DFT results

[PBEsol] orthorhombic CuNi₂AuIn₂ (space group No. 65), uniaxial strain ε = +1.5% along [001]: near-Fermi-level density of states (DOS, window half-width ≈ 0.2 eV) = 0.597 states/eV per atom, elastic strain energy = 1.804 meV atom⁻¹, uniaxial tensile stress (negative in compression) = 2.429 GPa
[HSE06] monoclinic CrAsS₄ (space group No. 12), input structure: variant 2 in space group C2/m: near-Fermi-level density of states (DOS, window half-width ≈ 0.2 eV) = 0.184 states/eV per atom, spin polarization P close to the Fermi level = 37.94 %, maximum local spin moment = 2.832 μ_B
[HSE06] orthorhombic MgLu₃Rh₃Zn₂ (space group No. 38): near-Fermi-level density of states (DOS, window half-width ≈ 0.2 eV) = 0.378 states/eV per atom
[HSE06] Mg4PdPt2 (space group R-3m): near-Fermi-level density of states (DOS, window half-width ≈ 0.2 eV) = 0.271 states/eV per atom, polycrystalline shear modulus in the Voigt-Reuss-Hill approximation = 36.66 GPa, polycrystalline Young's modulus (Hill) = 97.05 GPa, elastic stiffness constant C11 = 147.9 GPa, elastic stiffness constant C12 = 75.45 GPa, elastic stiffness constant C13 = 60.49 GPa
[optB86b-vdW] Fe3Ni4Si (space group I4/mmm): near-Fermi-level density of states (DOS, window half-width ≈ 0.2 eV) = 0.829 states/eV per atom, spin polarization P close to the Fermi level = -37.37 %, maximum local spin moment = 2.454 μ_B
[TM] V2MoO6 (space group P-31m), +3.6% biaxial strain in the (0001) plane, other dimensions held: near-Fermi-level density of states (DOS, window half-width ≈ 0.2 eV) = 0.330 states/eV per atom, spin polarization P close to the Fermi level = 99.69 %, maximum local spin moment = 1.431 μ_B
[LDA] WCo4Al5 (space group P4/mmm): near-Fermi-level density of states (DOS, window half-width ≈ 0.2 eV) = 0.584 states/eV per atom, maximum local spin moment = 0.000 μ_B
[LDA] Nb2NiBi (space group P21/m), +1% biaxial strain in the (010) plane: near-Fermi-level density of states (DOS, window half-width ≈ 0.2 eV) = 0.854 states/eV per atom
[LDA] Ti5Ir3Ga2 (space group P3m1): near-Fermi-level density of states (DOS, window half-width ≈ 0.2 eV) = 1.077 states/eV per atom
[r2SCAN] tetragonal CoPt₆In (space group No. 123), +0.5% (001) biaxial strain (remark: not the ground state): near-Fermi-level density of states (DOS, window half-width ≈ 0.2 eV) = 0.777 states/eV per atom, spin polarization P close to the Fermi level = 5.10 %, maximum local spin moment = 2.357 μ_B, elastic strain energy = 0.577 meV atom⁻¹, direction-averaged in-plane stress σ_ip (positive for tension) = 1.232 GPa
[r²SCAN+rVV10] gray arsenic (space group No. 166), uniaxial strain ε = +4.5% along [112̄0] (remark: doubtful: the k-mesh, or the interpolation on it, may be too coarse): near-Fermi-level density of states (DOS, window half-width ≈ 0.2 eV) = 0.083 states/eV per atom
[AM05] orthorhombic Al₄N₃P (space group No. 38): near-Fermi-level density of states (DOS, window half-width ≈ 0.2 eV) = 0.058 states/eV per atom
[LDA] Mn3Fe2Pt (space group P3m1) (remark: not the ground state): near-Fermi-level density of states (DOS, window half-width ≈ 0.2 eV) = 1.690 states/eV per atom, spin polarization P close to the Fermi level = 4.07 %, maximum local spin moment = 2.936 μ_B
[r2SCAN] Cd2HgS3 (space group I4/mmm): near-Fermi-level density of states (DOS, window half-width ≈ 0.2 eV) = 0.157 states/eV per atom
[HISS] Ta3W3Mo2 (space group Immm), -1.2% uniaxial strain along [001]: near-Fermi-level density of states (DOS, window half-width ≈ 0.2 eV) = 0.423 states/eV per atom, elastic strain energy = 2.422 meV atom⁻¹, uniaxial tensile stress (negative in compression) = -3.862 GPa
[LDA] tetragonal SrPd₂SnP (space group No. 107), -2.4% (001) biaxial strain: near-Fermi-level density of states (DOS, window half-width ≈ 0.2 eV) = 0.502 states/eV per atom
[HSE06] orthorhombic LaPdPb₂ (space group No. 63) (remark: doubtful: the k-mesh, or the interpolation on it, may be too coarse): near-Fermi-level density of states (DOS, window half-width ≈ 0.2 eV) = 0.389 states/eV per atom
[PBEsol] PtCoO₂ delafossite, uniaxial strain ε = +1.5% along [0001]: near-Fermi-level density of states (DOS, window half-width ≈ 0.2 eV) = 0.251 states/eV per atom, ⟨v_F⟩ = 4.874 10⁵ m/s, elastic strain energy = 3.851 meV atom⁻¹, uniaxial tensile stress (negative in compression) = 8.038 GPa
[OFR2] trigonal ordered Mg₀.₅Zn₁.₅CoSi (space group No. 156): near-Fermi-level density of states (DOS, window half-width ≈ 0.2 eV) = 0.254 states/eV per atom
[MGGAC] W2CoAl3 (space group R-3m): near-Fermi-level density of states (DOS, window half-width ≈ 0.2 eV) = 0.279 states/eV per atom
[HSE06] orthorhombic Co₂InAg₃Al₄ (space group No. 38): near-Fermi-level density of states (DOS, window half-width ≈ 0.2 eV) = 0.209 states/eV per atom, spin polarization P close to the Fermi level = 2.83 %, maximum local spin moment = 1.008 μ_B
[PBEsol] tetragonal WAl₈ (space group No. 139), -1% (001) biaxial strain: near-Fermi-level density of states (DOS, window half-width ≈ 0.2 eV) = 0.497 states/eV per atom, elastic strain energy = 1.850 meV atom⁻¹, direction-averaged in-plane stress σ_ip (positive for tension) = -1.902 GPa
[PBEsol] In3Ga2P5 (space group P4/mmm): near-Fermi-level density of states (DOS, window half-width ≈ 0.2 eV) = 0.347 states/eV per atom
[HSE06] monoclinic Sc₃Au₂Al₄ (space group No. 12): near-Fermi-level density of states (DOS, window half-width ≈ 0.2 eV) = 0.434 states/eV per atom
[PBEsol] VHg (space group P21/m): near-Fermi-level density of states (DOS, window half-width ≈ 0.2 eV) = 1.069 states/eV per atom, ⟨v_F⟩ = 2.648 10⁵ m/s
[PBEsol+SOC] hexagonal URhIn (space group No. 189): near-Fermi-level density of states (DOS, window half-width ≈ 0.2 eV) = 1.835 states/eV per atom, maximum local spin moment = 1.475 μ_B, largest absolute orbital contribution to an atom's magnetic moment = 1.959 μ_B
[HSE06] cubic ZrCoCu₄ (space group No. 216): near-Fermi-level density of states (DOS, window half-width ≈ 0.2 eV) = 0.407 states/eV per atom, spin polarization P close to the Fermi level = -23.31 %, maximum local spin moment = 2.019 μ_B
[PBEsol] rhombohedral CdGe₂ (space group No. 166): near-Fermi-level density of states (DOS, window half-width ≈ 0.2 eV) = 0.343 states/eV per atom, ⟨v_F⟩ = 9.764 10⁵ m/s, polycrystalline shear modulus in the Voigt-Reuss-Hill approximation = 17.70 GPa, polycrystalline Young's modulus (Hill) = 47.93 GPa, elastic stiffness constant C11 = 86.23 GPa, elastic stiffness constant C12 = 33.02 GPa
[PBEsol] hexagonal Ti₆FeGa₂ (space group No. 189): near-Fermi-level density of states (DOS, window half-width ≈ 0.2 eV) = 1.272 states/eV per atom
[r2SCAN] orthorhombic Sc₄P₃S (space group No. 65), +0.8% (100) biaxial strain: near-Fermi-level density of states (DOS, window half-width ≈ 0.2 eV) = 0.216 states/eV per atom, elastic strain energy = 1.653 meV atom⁻¹, direction-averaged in-plane stress σ_ip (positive for tension) = 1.736 GPa
[HSE06] FeNb2TeS5 (space group Cm): near-Fermi-level density of states (DOS, window half-width ≈ 0.2 eV) = 0.080 states/eV per atom, maximum local spin moment = 2.698 μ_B
[PBEsol+SOC] kotulskite (palladium monotelluride) (space group No. 194), sheared by +1.5% between the [11̄00] and [0001] axes: near-Fermi-level density of states (DOS, window half-width ≈ 0.2 eV) = 0.500 states/eV per atom, ⟨v_F⟩ = 5.573 10⁵ m/s